1. MgZnGeSe4 (I-4), temperature: 300, carriers: holes, doping: 19: strained cells' stresses (r²SCAN+rVV10) longitudinal modulus, as AMSET was given it 60 GPa
2. Hg$_{2}$MoO$_{4}$ (Cmcm): r²SCAN calculated least direct gap 2.46 eV